Simulation summary

Ni₃Co [P6̄m2], (112̄0) surface plane, 7.4 Å film by DFT (PBEsol) => electron work function 4.6 eV
Zn₄PtMg₅ [P4/mmm], neutral V_Zn (8-fold site), 40-atom cell by hybrid DFT (HSE06) => DOS near EF (about ±0.4 eV) 0.260 states/eV per atom